Relaxed structures from a DFT study of an adlayer of C2H5 on Al-terminated NiAl(100)

They can include metastable forms and reference structures, such as a clean host or a free molecule. Learned potentials proposed many of the starting structures, and made any amorphous part.

A slab (Al48C8H20Ni36), relaxed in rev-vdW-DF2 with the first 48 atoms held:
112
Lattice="10.3862 0 0 -3.9947 9.5872 0 0 0 25" pbc="T T F"
Al 1.997 0.4 6
Al 5.992 1.198 6
Al -0.399 1.997 6
Al 3.595 2.796 6
Al 7.59 3.595 6
Al 1.198 4.394 6
Al 5.193 5.193 6
Al -1.198 5.992 6
Al 2.796 6.791 6
Al 6.791 7.59 6
Al 0.399 8.389 6
Al 4.394 9.188 6
Ni 0 0 7.44
Ni 3.995 0.799 7.44
Ni 7.989 1.598 7.44
Ni 1.598 2.397 7.44
Ni 5.593 3.196 7.44
Ni -0.799 3.995 7.44
Ni 3.196 4.794 7.44
Ni 7.19 5.593 7.44
Ni 0.799 6.392 7.44
Ni 4.794 7.19 7.44
Ni -1.598 7.989 7.44
Ni 2.397 8.788 7.44
Al 1.997 0.4 8.881
Al 5.992 1.198 8.881
Al -0.399 1.997 8.881
Al 3.595 2.796 8.881
Al 7.59 3.595 8.881
Al 1.198 4.394 8.881
Al 5.193 5.193 8.881
Al -1.198 5.992 8.881
Al 2.796 6.791 8.881
Al 6.791 7.59 8.881
Al 0.399 8.389 8.881
Al 4.394 9.188 8.881
Ni 0 0 10.321
Ni 3.995 0.799 10.321
Ni 7.989 1.598 10.321
Ni 1.598 2.397 10.321
Ni 5.593 3.196 10.321
Ni -0.799 3.995 10.321
Ni 3.196 4.794 10.321
Ni 7.19 5.593 10.321
Ni 0.799 6.392 10.321
Ni 4.794 7.19 10.321
Ni -1.598 7.989 10.321
Ni 2.397 8.788 10.321
Al 3.595 2.796 11.75
Al 2.009 0.432 11.77
Al 5.973 1.215 11.77
Al -0.42 2.005 11.765
Al 7.611 3.587 11.765
Al 1.217 4.378 11.77
Al 5.181 5.161 11.77
Al -1.22 6.01 11.765
Al 2.788 6.805 11.758
Al 6.791 7.59 11.761
Al 0.408 8.375 11.758
Al 4.416 9.17 11.765
Ni 0.796 6.304 13.238
Ni 4.811 7.086 13.222
Ni -1.615 8.094 13.222
Ni 2.4 8.876 13.238
Ni 0.08 0.035 13.256
Ni 4.012 0.762 13.287
Ni 7.916 1.518 13.262
Ni 1.561 2.4 13.286
Ni 5.63 3.193 13.286
Ni -0.725 4.075 13.262
Ni 3.179 4.831 13.287
Ni 7.111 5.558 13.256
Al -0.475 2.01 14.527
Al 3.595 2.796 14.457
Al 7.666 3.583 14.527
Al -1.268 6.07 14.543
Al 2.778 6.873 14.533
Al 6.791 7.59 14.539
Al 0.417 8.307 14.533
Al 4.464 9.11 14.542
Al 2.023 0.433 14.799
Al 5.969 1.209 14.808
Al 1.221 4.383 14.808
Al 5.167 5.16 14.799
C 2.06 0.451 16.818
C 5.929 1.115 16.824
C 1.26 4.478 16.824
C 5.128 5.145 16.818
H 5.242 0.291 17.093
H 2.739 1.27 17.124
H 4.452 4.324 17.125
H 1.949 5.301 17.094
H 0.169 1.509 17.169
H 5.439 2.034 17.195
H 1.749 3.558 17.196
H 7.022 4.095 17.176
H -0.578 5.609 17.207
H 4.629 6.072 17.158
H -1.439 9.11 17.161
H 3.775 9.574 17.209
H 7.97 1.742 17.334
H -0.781 3.855 17.334
H 7.137 5.853 17.332
H 6.439 9.338 17.331
C 0.713 0.61 17.524
C 7.266 0.917 17.54
C -0.076 4.678 17.539
C 6.475 4.993 17.527
H 0.813 0.716 18.618
H 7.155 0.843 18.635
H 0.034 4.754 18.634
H 6.374 4.891 18.621

A slab (Al48C8H20Ni36), relaxed in rev-vdW-DF2 with the first 48 atoms held:
112
Lattice="10.3862 0 0 -3.9947 9.5872 0 0 0 25" pbc="T T F"
Al 1.997 0.4 6
Al 5.992 1.198 6
Al -0.399 1.997 6
Al 3.595 2.796 6
Al 7.59 3.595 6
Al 1.198 4.394 6
Al 5.193 5.193 6
Al -1.198 5.992 6
Al 2.796 6.791 6
Al 6.791 7.59 6
Al 0.399 8.389 6
Al 4.394 9.188 6
Ni 0 0 7.44
Ni 3.995 0.799 7.44
Ni 7.989 1.598 7.44
Ni 1.598 2.397 7.44
Ni 5.593 3.196 7.44
Ni -0.799 3.995 7.44
Ni 3.196 4.794 7.44
Ni 7.19 5.593 7.44
Ni 0.799 6.392 7.44
Ni 4.794 7.19 7.44
Ni -1.598 7.989 7.44
Ni 2.397 8.788 7.44
Al 1.997 0.4 8.881
Al 5.992 1.198 8.881
Al -0.399 1.997 8.881
Al 3.595 2.796 8.881
Al 7.59 3.595 8.881
Al 1.198 4.394 8.881
Al 5.193 5.193 8.881
Al -1.198 5.992 8.881
Al 2.796 6.791 8.881
Al 6.791 7.59 8.881
Al 0.399 8.389 8.881
Al 4.394 9.188 8.881
Ni 0 0 10.321
Ni 3.995 0.799 10.321
Ni 7.989 1.598 10.321
Ni 1.598 2.397 10.321
Ni 5.593 3.196 10.321
Ni -0.799 3.995 10.321
Ni 3.196 4.794 10.321
Ni 7.19 5.593 10.321
Ni 0.799 6.392 10.321
Ni 4.794 7.19 10.321
Ni -1.598 7.989 10.321
Ni 2.397 8.788 10.321
Al 7.592 3.595 11.747
Al 2.019 0.382 11.772
Al 5.974 1.173 11.771
Al -0.418 2.007 11.77
Al 3.585 2.813 11.759
Al 1.208 4.378 11.76
Al 5.213 5.183 11.772
Al -1.178 6.015 11.771
Al 2.773 6.81 11.771
Al 6.774 7.593 11.758
Al 0.399 8.388 11.751
Al 4.412 9.189 11.76
Ni 7.894 1.591 13.244
Ni 1.589 2.3 13.245
Ni 5.604 3.115 13.23
Ni -0.809 4.077 13.247
Ni 3.214 4.893 13.23
Ni 7.271 5.611 13.215
Ni 0.084 0.034 13.257
Ni 3.981 0.843 13.288
Ni 0.809 6.351 13.297
Ni 4.715 7.152 13.259
Ni -1.634 7.978 13.292
Ni 2.434 8.792 13.288
Al -0.466 2.036 14.543
Al 3.578 2.889 14.533
Al 7.584 3.609 14.517
Al 1.228 4.312 14.527
Al 6.718 7.564 14.526
Al 0.4 8.392 14.457
Al 4.466 9.213 14.521
Al 5.263 5.147 14.572
Al 2.022 0.386 14.806
Al 5.965 1.169 14.801
Al -1.182 6.018 14.803
Al 2.775 6.801 14.803
C 2.076 0.414 16.823
C 5.89 1.267 16.819
C -1.189 6.006 16.824
C 2.771 6.84 16.822
H 2.244 1.461 17.139
H 4.914 1.723 17.073
H 1.802 7.274 17.133
H 4.014 8.632 17.109
H -1.006 9.456 17.131
H 5.835 0.234 17.209
H 7.053 3.086 17.188
H 0.596 4.775 17.179
H 2.754 5.796 17.186
H -2.242 6.032 17.161
H -0.754 6.968 17.154
H -0.055 0.41 17.335
H 7.999 1.593 17.335
H -0.926 3.879 17.295
H 4.887 7.106 17.314
H -3.332 8.382 17.261
C 7.006 2.032 17.53
C -0.457 4.852 17.514
C 3.916 7.596 17.496
C -3.131 9.428 17.56
H 6.87 2.067 18.625
H -0.427 4.965 18.612
H 3.787 7.684 18.589
H -3 9.427 18.655

A slab (Al48C10H25Ni36), relaxed in rev-vdW-DF2 with the first 48 atoms held:
119
Lattice="10.3862 0 0 -3.9947 9.5872 0 0 0 25" pbc="T T F"
Al 1.997 0.4 6
Al 5.992 1.198 6
Al -0.399 1.997 6
Al 3.595 2.796 6
Al 7.59 3.595 6
Al 1.198 4.394 6
Al 5.193 5.193 6
Al -1.198 5.992 6
Al 2.796 6.791 6
Al 6.791 7.59 6
Al 0.399 8.389 6
Al 4.394 9.188 6
Ni 0 0 7.44
Ni 3.995 0.799 7.44
Ni 7.989 1.598 7.44
Ni 1.598 2.397 7.44
Ni 5.593 3.196 7.44
Ni -0.799 3.995 7.44
Ni 3.196 4.794 7.44
Ni 7.19 5.593 7.44
Ni 0.799 6.392 7.44
Ni 4.794 7.19 7.44
Ni -1.598 7.989 7.44
Ni 2.397 8.788 7.44
Al 1.997 0.4 8.881
Al 5.992 1.198 8.881
Al -0.399 1.997 8.881
Al 3.595 2.796 8.881
Al 7.59 3.595 8.881
Al 1.198 4.394 8.881
Al 5.193 5.193 8.881
Al -1.198 5.992 8.881
Al 2.796 6.791 8.881
Al 6.791 7.59 8.881
Al 0.399 8.389 8.881
Al 4.394 9.188 8.881
Ni 0 0 10.321
Ni 3.995 0.799 10.321
Ni 7.989 1.598 10.321
Ni 1.598 2.397 10.321
Ni 5.593 3.196 10.321
Ni -0.799 3.995 10.321
Ni 3.196 4.794 10.321
Ni 7.19 5.593 10.321
Ni 0.799 6.392 10.321
Ni 4.794 7.19 10.321
Ni -1.598 7.989 10.321
Ni 2.397 8.788 10.321
Al 1.999 0.378 11.745
Al -0.386 2.027 11.748
Al 7.568 3.609 11.746
Al 1.202 4.406 11.742
Al 5.216 5.196 11.747
Al 6.008 1.177 11.754
Al 3.572 2.784 11.77
Al -1.168 5.992 11.772
Al 2.78 6.775 11.788
Al 6.789 7.614 11.769
Al 0.396 8.39 11.785
Al 4.367 9.181 11.752
Ni 10.316 0.105 13.201
Ni 8.074 1.646 13.215
Ni 5.502 3.14 13.225
Ni -0.828 3.999 13.238
Ni 3.247 4.775 13.246
Ni 7.288 5.667 13.239
Ni 4.738 7.18 13.234
Ni 4.011 0.791 13.251
Ni 1.586 2.381 13.255
Ni 0.786 6.449 13.337
Ni -1.53 7.911 13.307
Ni 2.343 8.681 13.324
Al 1.205 4.402 14.444
Al 1.964 0.353 14.463
Al 6.068 1.183 14.493
Al 7.515 3.602 14.492
Al 5.282 5.2 14.49
Al 6.754 7.671 14.53
Al 4.368 9.194 14.509
Al -0.391 2.042 14.779
Al 3.567 2.769 14.763
Al -1.188 5.936 14.813
Al 2.825 6.721 14.806
Al 0.378 8.443 14.81
H 5.492 1.033 16.782
C -0.319 1.982 16.799
C 3.483 2.947 16.777
C -1.235 5.681 16.816
C 2.899 6.647 16.824
C 0.183 8.854 16.788
H -0.797 9.365 16.886
H 2.553 3.509 16.989
H -1.281 4.592 16.988
H 4.88 4.624 17.008
H 0.321 1.12 17.072
H 0.237 2.873 17.146
H 2.844 5.585 17.114
H 3.311 1.954 17.227
H -0.25 5.984 17.214
H 1.959 7.086 17.191
H 4.208 8.365 17.238
H 8.183 0.971 17.276
H 8.064 2.729 17.309
H 7.042 5.959 17.287
H 5.042 6.819 17.268
C 5.265 0.138 17.407
H 5.59 3.056 17.388
H -2.391 7.448 17.435
H 0.073 7.931 17.377
C 8.736 1.884 17.549
C 4.659 3.639 17.466
C 4.088 7.304 17.527
H 2.216 9.182 17.518
C -2.364 6.357 17.597
H 4.99 0.544 18.396
H 4.476 3.833 18.538
H 8.865 1.876 18.645
H 3.997 7.281 18.628
H -2.283 6.193 18.686

A slab (Al48C10H25Ni36), relaxed in rev-vdW-DF2 with the first 48 atoms held:
119
Lattice="10.3862 0 0 -3.9947 9.5872 0 0 0 25" pbc="T T F"
Al 1.997 0.4 6
Al 5.992 1.198 6
Al -0.399 1.997 6
Al 3.595 2.796 6
Al 7.59 3.595 6
Al 1.198 4.394 6
Al 5.193 5.193 6
Al -1.198 5.992 6
Al 2.796 6.791 6
Al 6.791 7.59 6
Al 0.399 8.389 6
Al 4.394 9.188 6
Ni 0 0 7.44
Ni 3.995 0.799 7.44
Ni 7.989 1.598 7.44
Ni 1.598 2.397 7.44
Ni 5.593 3.196 7.44
Ni -0.799 3.995 7.44
Ni 3.196 4.794 7.44
Ni 7.19 5.593 7.44
Ni 0.799 6.392 7.44
Ni 4.794 7.19 7.44
Ni -1.598 7.989 7.44
Ni 2.397 8.788 7.44
Al 1.997 0.4 8.881
Al 5.992 1.198 8.881
Al -0.399 1.997 8.881
Al 3.595 2.796 8.881
Al 7.59 3.595 8.881
Al 1.198 4.394 8.881
Al 5.193 5.193 8.881
Al -1.198 5.992 8.881
Al 2.796 6.791 8.881
Al 6.791 7.59 8.881
Al 0.399 8.389 8.881
Al 4.394 9.188 8.881
Ni 0 0 10.321
Ni 3.995 0.799 10.321
Ni 7.989 1.598 10.321
Ni 1.598 2.397 10.321
Ni 5.593 3.196 10.321
Ni -0.799 3.995 10.321
Ni 3.196 4.794 10.321
Ni 7.19 5.593 10.321
Ni 0.799 6.392 10.321
Ni 4.794 7.19 10.321
Ni -1.598 7.989 10.321
Ni 2.397 8.788 10.321
Al 2 0.379 11.748
Al -0.38 2.025 11.75
Al 7.569 3.609 11.741
Al 1.201 4.406 11.745
Al 5.214 5.197 11.745
Al 6.008 1.176 11.754
Al 3.57 2.782 11.771
Al -1.167 5.993 11.773
Al 2.777 6.774 11.788
Al 6.789 7.614 11.766
Al 0.395 8.39 11.786
Al 4.371 9.181 11.752
Ni 10.322 0.105 13.222
Ni 8.076 1.646 13.195
Ni 5.503 3.143 13.218
Ni -0.831 3.997 13.24
Ni 3.244 4.772 13.248
Ni 7.288 5.655 13.229
Ni 4.729 7.183 13.233
Ni 4.022 0.794 13.257
Ni 1.589 2.385 13.265
Ni 0.784 6.451 13.341
Ni -1.532 7.913 13.314
Ni 2.342 8.683 13.32
Al 1.975 0.358 14.464
Al 6.079 1.188 14.498
Al 7.514 3.595 14.489
Al 1.201 4.404 14.451
Al 5.281 5.203 14.484
Al 6.749 7.659 14.511
Al 4.362 9.2 14.51
Al -0.398 2.043 14.781
Al 3.574 2.772 14.768
Al -1.193 5.937 14.813
Al 2.824 6.721 14.806
Al 0.384 8.443 14.813
H 5.507 1.032 16.797
C -0.401 2.03 16.805
C 3.536 2.951 16.784
C -1.326 5.685 16.815
C 2.901 6.64 16.823
C 0.229 8.832 16.797
H -0.751 9.33 16.921
H 2.6 3.493 17.021
H -1.514 4.609 16.984
H 4.917 4.65 16.983
H 8.935 2.08 17.149
H 0.061 2.978 17.139
H 2.884 5.575 17.107
H 1.366 0.786 17.158
H 3.402 1.956 17.238
H -0.326 5.867 17.25
H 6.988 6.237 17.184
H 1.948 7.044 17.192
H 4.16 8.396 17.229
H 6.232 9.479 17.246
H 5.655 3.092 17.349
H 5.034 6.87 17.279
C 5.309 0.124 17.411
C 4.717 3.662 17.447
H -2.263 7.58 17.425
H 0.139 7.899 17.374
C 0.311 0.86 17.485
C 4.067 7.334 17.527
H 2.272 9.187 17.497
C -2.391 6.493 17.556
H 5.042 0.508 18.412
H 4.554 3.857 18.522
H 0.333 0.955 18.585
H -2.397 6.295 18.643
H 3.971 7.32 18.628

A slab (Al48C10H25Ni36), relaxed in rev-vdW-DF2 with the first 48 atoms held:
119
Lattice="10.3862 0 0 -3.9947 9.5872 0 0 0 25" pbc="T T F"
Al 1.997 0.4 6
Al 5.992 1.198 6
Al -0.399 1.997 6
Al 3.595 2.796 6
Al 7.59 3.595 6
Al 1.198 4.394 6
Al 5.193 5.193 6
Al -1.198 5.992 6
Al 2.796 6.791 6
Al 6.791 7.59 6
Al 0.399 8.389 6
Al 4.394 9.188 6
Ni 0 0 7.44
Ni 3.995 0.799 7.44
Ni 7.989 1.598 7.44
Ni 1.598 2.397 7.44
Ni 5.593 3.196 7.44
Ni -0.799 3.995 7.44
Ni 3.196 4.794 7.44
Ni 7.19 5.593 7.44
Ni 0.799 6.392 7.44
Ni 4.794 7.19 7.44
Ni -1.598 7.989 7.44
Ni 2.397 8.788 7.44
Al 1.997 0.4 8.881
Al 5.992 1.198 8.881
Al -0.399 1.997 8.881
Al 3.595 2.796 8.881
Al 7.59 3.595 8.881
Al 1.198 4.394 8.881
Al 5.193 5.193 8.881
Al -1.198 5.992 8.881
Al 2.796 6.791 8.881
Al 6.791 7.59 8.881
Al 0.399 8.389 8.881
Al 4.394 9.188 8.881
Ni 0 0 10.321
Ni 3.995 0.799 10.321
Ni 7.989 1.598 10.321
Ni 1.598 2.397 10.321
Ni 5.593 3.196 10.321
Ni -0.799 3.995 10.321
Ni 3.196 4.794 10.321
Ni 7.19 5.593 10.321
Ni 0.799 6.392 10.321
Ni 4.794 7.19 10.321
Ni -1.598 7.989 10.321
Ni 2.397 8.788 10.321
Al 1.999 0.377 11.745
Al -0.385 2.027 11.748
Al 7.568 3.609 11.746
Al 1.202 4.406 11.742
Al 5.216 5.196 11.747
Al 6.008 1.176 11.753
Al 3.572 2.783 11.77
Al -1.168 5.992 11.772
Al 2.781 6.774 11.788
Al 6.789 7.614 11.769
Al 0.397 8.389 11.785
Al 4.367 9.181 11.752
Ni 10.316 0.105 13.202
Ni 8.074 1.645 13.215
Ni 5.503 3.139 13.225
Ni -0.828 3.999 13.238
Ni 3.247 4.774 13.246
Ni 7.288 5.667 13.238
Ni 4.739 7.179 13.235
Ni 4.012 0.791 13.251
Ni 1.587 2.38 13.254
Ni 0.786 6.448 13.336
Ni -1.529 7.911 13.307
Ni 2.344 8.68 13.325
Al 1.206 4.401 14.444
Al 1.964 0.352 14.463
Al 6.068 1.182 14.493
Al 7.516 3.602 14.492
Al 5.282 5.199 14.49
Al 6.754 7.671 14.53
Al 4.368 9.194 14.51
Al -0.39 2.042 14.779
Al 3.568 2.768 14.764
Al -1.189 5.936 14.813
Al 2.825 6.721 14.806
Al 0.379 8.442 14.809
H 5.501 1.028 16.777
C -0.31 1.99 16.799
C 3.488 2.94 16.779
C -1.239 5.684 16.816
C 2.901 6.638 16.824
C 0.191 8.851 16.788
H -0.789 9.36 16.89
H 2.557 3.499 16.997
H -1.297 4.596 16.99
H 4.886 4.617 17.01
H 0.34 1.135 17.072
H 0.24 2.887 17.14
H 2.848 5.575 17.108
H 3.321 1.946 17.226
H -0.251 5.978 17.213
H 1.961 7.074 17.195
H 4.211 8.355 17.244
H 8.203 0.964 17.286
H 8.07 2.721 17.316
H 7.042 5.977 17.296
H 5.045 6.809 17.265
C 5.275 0.134 17.403
H 5.595 3.049 17.386
H -2.385 7.463 17.423
H 0.084 7.927 17.375
C 4.664 3.632 17.467
C 4.091 7.293 17.528
H 2.227 9.177 17.51
C 8.75 1.882 17.555
C -2.36 6.373 17.596
H 5.004 0.539 18.394
H 4.483 3.825 18.539
H 4.002 7.264 18.629
H 8.884 1.876 18.65
H -2.274 6.221 18.687

A slab (Al48C10H25Ni36), relaxed in rev-vdW-DF2 with the first 48 atoms held:
119
Lattice="10.3862 0 0 -3.9947 9.5872 0 0 0 25" pbc="T T F"
Al 1.997 0.4 6
Al 5.992 1.198 6
Al -0.399 1.997 6
Al 3.595 2.796 6
Al 7.59 3.595 6
Al 1.198 4.394 6
Al 5.193 5.193 6
Al -1.198 5.992 6
Al 2.796 6.791 6
Al 6.791 7.59 6
Al 0.399 8.389 6
Al 4.394 9.188 6
Ni 0 0 7.44
Ni 3.995 0.799 7.44
Ni 7.989 1.598 7.44
Ni 1.598 2.397 7.44
Ni 5.593 3.196 7.44
Ni -0.799 3.995 7.44
Ni 3.196 4.794 7.44
Ni 7.19 5.593 7.44
Ni 0.799 6.392 7.44
Ni 4.794 7.19 7.44
Ni -1.598 7.989 7.44
Ni 2.397 8.788 7.44
Al 1.997 0.4 8.881
Al 5.992 1.198 8.881
Al -0.399 1.997 8.881
Al 3.595 2.796 8.881
Al 7.59 3.595 8.881
Al 1.198 4.394 8.881
Al 5.193 5.193 8.881
Al -1.198 5.992 8.881
Al 2.796 6.791 8.881
Al 6.791 7.59 8.881
Al 0.399 8.389 8.881
Al 4.394 9.188 8.881
Ni 0 0 10.321
Ni 3.995 0.799 10.321
Ni 7.989 1.598 10.321
Ni 1.598 2.397 10.321
Ni 5.593 3.196 10.321
Ni -0.799 3.995 10.321
Ni 3.196 4.794 10.321
Ni 7.19 5.593 10.321
Ni 0.799 6.392 10.321
Ni 4.794 7.19 10.321
Ni -1.598 7.989 10.321
Ni 2.397 8.788 10.321
Al 1.999 0.377 11.746
Al -0.385 2.027 11.748
Al 7.569 3.609 11.746
Al 1.202 4.406 11.742
Al 5.216 5.196 11.747
Al 6.008 1.176 11.753
Al 3.572 2.783 11.77
Al -1.168 5.992 11.772
Al 2.781 6.774 11.788
Al 6.789 7.614 11.769
Al 0.396 8.389 11.785
Al 4.367 9.181 11.752
Ni 10.316 0.105 13.201
Ni 8.074 1.646 13.214
Ni 5.503 3.139 13.225
Ni -0.828 3.999 13.238
Ni 3.247 4.774 13.246
Ni 7.288 5.667 13.238
Ni 4.739 7.18 13.234
Ni 4.012 0.791 13.251
Ni 1.587 2.38 13.255
Ni 0.786 6.448 13.337
Ni -1.529 7.911 13.308
Ni 2.343 8.68 13.324
Al 1.206 4.401 14.445
Al 1.964 0.352 14.463
Al 6.069 1.182 14.492
Al 7.516 3.602 14.492
Al 5.282 5.2 14.49
Al 6.753 7.671 14.53
Al 4.368 9.194 14.509
Al -0.39 2.043 14.779
Al 3.568 2.768 14.764
Al -1.189 5.936 14.814
Al 2.826 6.721 14.806
Al 0.379 8.442 14.81
H 5.501 1.029 16.779
C -0.315 1.985 16.799
C 3.489 2.941 16.778
C -1.239 5.682 16.817
C 2.901 6.641 16.824
C 0.19 8.852 16.789
H -0.788 9.363 16.889
H 2.56 3.502 16.994
H -1.294 4.594 16.989
H 4.887 4.618 17.009
H 0.332 1.127 17.07
H 0.237 2.879 17.143
H 2.848 5.577 17.11
H 3.32 1.948 17.226
H -0.253 5.979 17.215
H 1.962 7.078 17.193
H 4.213 8.358 17.24
H 8.194 0.962 17.28
H 8.066 2.72 17.315
H 7.04 5.973 17.289
H 5.045 6.81 17.267
C 5.275 0.134 17.404
H 5.598 3.05 17.385
H -2.385 7.457 17.433
H 0.081 7.928 17.377
C 4.667 3.633 17.466
C 4.091 7.296 17.527
H 2.227 9.176 17.51
C 8.743 1.878 17.552
C -2.364 6.366 17.598
H 5.005 0.538 18.396
H 4.486 3.825 18.539
H 8.875 1.87 18.648
H 4.001 7.271 18.628
H -2.282 6.205 18.687

A slab (Al48C12H30Ni36), relaxed in rev-vdW-DF2 with the first 48 atoms held:
126
Lattice="10.3862 0 0 -3.9947 9.5872 0 0 0 25" pbc="T T F"
Al 1.997 0.4 6
Al 5.992 1.198 6
Al -0.399 1.997 6
Al 3.595 2.796 6
Al 7.59 3.595 6
Al 1.198 4.394 6
Al 5.193 5.193 6
Al -1.198 5.992 6
Al 2.796 6.791 6
Al 6.791 7.59 6
Al 0.399 8.389 6
Al 4.394 9.188 6
Ni 0 0 7.44
Ni 3.995 0.799 7.44
Ni 7.989 1.598 7.44
Ni 1.598 2.397 7.44
Ni 5.593 3.196 7.44
Ni -0.799 3.995 7.44
Ni 3.196 4.794 7.44
Ni 7.19 5.593 7.44
Ni 0.799 6.392 7.44
Ni 4.794 7.19 7.44
Ni -1.598 7.989 7.44
Ni 2.397 8.788 7.44
Al 1.997 0.4 8.881
Al 5.992 1.198 8.881
Al -0.399 1.997 8.881
Al 3.595 2.796 8.881
Al 7.59 3.595 8.881
Al 1.198 4.394 8.881
Al 5.193 5.193 8.881
Al -1.198 5.992 8.881
Al 2.796 6.791 8.881
Al 6.791 7.59 8.881
Al 0.399 8.389 8.881
Al 4.394 9.188 8.881
Ni 0 0 10.321
Ni 3.995 0.799 10.321
Ni 7.989 1.598 10.321
Ni 1.598 2.397 10.321
Ni 5.593 3.196 10.321
Ni -0.799 3.995 10.321
Ni 3.196 4.794 10.321
Ni 7.19 5.593 10.321
Ni 0.799 6.392 10.321
Ni 4.794 7.19 10.321
Ni -1.598 7.989 10.321
Ni 2.397 8.788 10.321
Al 3.58 2.806 11.736
Al 7.59 3.596 11.72
Al 1.216 4.38 11.731
Al 6.772 7.604 11.737
Al 0.401 8.39 11.721
Al 4.411 9.175 11.747
Al 2.014 0.388 11.768
Al 5.992 1.194 11.772
Al -0.417 2.008 11.767
Al 5.211 5.182 11.768
Al -1.202 5.995 11.771
Al 2.781 6.809 11.768
Ni 4.007 0.825 13.231
Ni 7.971 1.573 13.228
Ni 5.586 3.173 13.225
Ni -0.782 4.02 13.229
Ni 3.24 4.879 13.237
Ni 7.199 5.634 13.24
Ni 0.785 6.362 13.218
Ni -1.608 7.972 13.232
Ni 0.053 0.089 13.259
Ni 1.55 2.307 13.256
Ni 4.741 7.097 13.259
Ni 2.414 8.81 13.258
Al 7.592 3.605 14.417
Al 1.24 4.354 14.449
Al 0.401 8.387 14.42
Al 3.559 2.835 14.457
Al 6.747 7.637 14.458
Al 4.435 9.15 14.482
Al -0.442 2.02 14.724
Al 5.224 5.159 14.748
Al 2.754 6.805 14.747
Al 2.037 0.386 14.76
Al 5.99 1.196 14.781
Al -1.199 5.972 14.782
H 1.075 4.866 16.637
C -0.729 2.127 16.713
C 2.456 6.579 16.739
H 6.769 7.045 16.723
C 2.389 0.243 16.75
C 6.018 1.524 16.783
H 8.805 2.82 16.832
C 5.499 5.256 16.753
C -1.098 6.341 16.779
H -0.676 9.228 16.766
H 8.617 0.211 16.923
H -0.092 6.763 16.941
H -1.755 7.213 16.903
H 6.942 2.098 16.976
H 5.209 2.247 16.981
H 3.117 2.296 17.049
H 2.75 4.429 17.044
H 6.284 4.51 16.971
H 1.707 7.333 17.028
H 0.115 2.659 17.178
C 1.986 5.203 17.192
H -2.349 9.173 17.231
H 4.616 4.896 17.302
C 5.923 6.615 17.303
H 3.355 6.853 17.308
H 5.12 7.362 17.255
C 9.357 0.837 17.467
H 10.251 0.212 17.589
C 2.605 1.489 17.608
H 2.751 9.24 17.673
H 0.996 9.409 17.716
C 5.934 0.382 17.8
H 8.019 4.857 17.797
C -1.393 5.353 17.912
H 1.655 1.912 17.959
H -0.642 4.557 17.98
H 1.678 5.168 18.253
H 6.285 6.576 18.346
H 8.926 1.01 18.469
H 3.222 1.284 18.499
H 5.994 0.756 18.838
H -1.407 5.867 18.89

A slab (Al48C12H30Ni36), relaxed in rev-vdW-DF2 with the first 48 atoms held:
126
Lattice="10.3862 0 0 -3.9947 9.5872 0 0 0 25" pbc="T T F"
Al 1.997 0.4 6
Al 5.992 1.198 6
Al -0.399 1.997 6
Al 3.595 2.796 6
Al 7.59 3.595 6
Al 1.198 4.394 6
Al 5.193 5.193 6
Al -1.198 5.992 6
Al 2.796 6.791 6
Al 6.791 7.59 6
Al 0.399 8.389 6
Al 4.394 9.188 6
Ni 0 0 7.44
Ni 3.995 0.799 7.44
Ni 7.989 1.598 7.44
Ni 1.598 2.397 7.44
Ni 5.593 3.196 7.44
Ni -0.799 3.995 7.44
Ni 3.196 4.794 7.44
Ni 7.19 5.593 7.44
Ni 0.799 6.392 7.44
Ni 4.794 7.19 7.44
Ni -1.598 7.989 7.44
Ni 2.397 8.788 7.44
Al 1.997 0.4 8.881
Al 5.992 1.198 8.881
Al -0.399 1.997 8.881
Al 3.595 2.796 8.881
Al 7.59 3.595 8.881
Al 1.198 4.394 8.881
Al 5.193 5.193 8.881
Al -1.198 5.992 8.881
Al 2.796 6.791 8.881
Al 6.791 7.59 8.881
Al 0.399 8.389 8.881
Al 4.394 9.188 8.881
Ni 0 0 10.321
Ni 3.995 0.799 10.321
Ni 7.989 1.598 10.321
Ni 1.598 2.397 10.321
Ni 5.593 3.196 10.321
Ni -0.799 3.995 10.321
Ni 3.196 4.794 10.321
Ni 7.19 5.593 10.321
Ni 0.799 6.392 10.321
Ni 4.794 7.19 10.321
Ni -1.598 7.989 10.321
Ni 2.397 8.788 10.321
Al -0.415 1.99 11.726
Al 3.611 2.8 11.721
Al -1.226 6.003 11.737
Al 2.791 6.812 11.734
Al 6.797 7.569 11.737
Al 0.425 8.373 11.738
Al 1.996 0.414 11.752
Al 5.981 1.22 11.774
Al 7.596 3.584 11.774
Al 1.204 4.37 11.755
Al 5.182 5.19 11.783
Al 4.41 9.196 11.782
Ni 3.991 0.764 13.216
Ni 1.599 2.38 13.213
Ni -0.796 4.019 13.212
Ni 3.178 4.821 13.224
Ni 0.784 6.276 13.209
Ni 4.793 7.198 13.231
Ni -1.577 8.09 13.215
Ni -3.953 9.547 13.231
Ni 7.923 1.596 13.289
Ni 5.639 3.233 13.298
Ni 7.122 5.486 13.294
Ni 2.457 8.891 13.261
Al -0.408 1.982 14.423
Al 3.601 2.798 14.408
Al -1.234 6.048 14.461
Al 2.764 6.838 14.454
Al 6.823 7.541 14.463
Al 0.448 8.325 14.47
Al 1.194 4.346 14.736
Al 4.441 9.221 14.745
Al 2.004 0.419 14.761
Al 5.931 1.208 14.757
Al 7.653 3.574 14.762
Al 5.126 5.244 14.822
H -1.068 5.534 16.62
C 8.106 3.705 16.738
H 5.497 8.069 16.666
C 4.644 8.776 16.701
C 1.985 0.524 16.78
C 5.604 1.156 16.755
C 1.312 4.324 16.757
H 3.922 4.35 16.846
C 4.923 4.814 16.803
H 0.498 8.841 16.758
H 4.798 1.891 16.939
H 8.957 3.02 16.907
H 5.611 3.963 16.904
H 1.162 1.21 17.045
H 2.114 3.611 17.022
H 2.454 6.182 16.975
H 3.8 8.115 16.962
H 2.897 1.058 17.099
H 7.632 5.803 17.104
H 0.401 3.871 17.18
C -1.915 5.103 17.21
H 6.48 1.567 17.274
H 0.733 6.365 17.321
H 7.303 3.312 17.377
C 1.581 5.67 17.429
H -1.35 8.094 17.351
H -3.1 8.302 17.359
C 1.229 9.408 17.381
H 2.096 8.747 17.503
H 9.632 0.943 17.569
C -2.151 8.815 17.581
C 8.879 0.184 17.834
C 5.079 5.705 18.043
H 6.005 6.297 18.041
H 7.964 0.726 18.106
H 4.254 6.419 18.152
H -1.562 5.149 18.257
H 0.741 9.511 18.366
H 1.802 5.58 18.507
H -2.13 8.989 18.671
H 5.244 9.267 18.748
H 5.097 5.091 18.96
